We ran DFT (r2SCAN) on rhombohedral Ca2SbBr [R-3m] and found that its E_f is -1.65 eV per atom.
We ran DFT (PBEsol) on cubic Sr6SnSiO2 [Fm-3m] and found that its E_f is -1.48 eV per atom.